Within r2SCAN+D3(BJ), LiAlTe₂ (space group I4̄2d) is found to have a hole eff. mass (directional harmonic avg.) of 0.457 mₑ.
Within DFT (PBEsol), neutral Ag on the Pt site (Ag_Pt) (4-fold site) in Sr₂Pt₃AgSn₄ (space group P4̄m2) (30-atom simulation cell, with respect to the elemental phases) is found to have an energy of formation of 0.7 eV.